DFT results

Formula	Case	Method	Remark	BE(C 1s) relative to the Fermi edge with single-line experimental calibration [eV]
bare (111)-oriented palladium surface	C atom (in CH3Ga; bonded to 3 H and Ga) of reacted GaMe3 (split into CH3Ga (on Pd) and 2 × CH3 (on Pd)), coverage 0.95 per nm²	RPBE ΔSCF on r2SCAN+rVV10 geometries	its lab check passed, but had no case like this; other products may be lower	283.66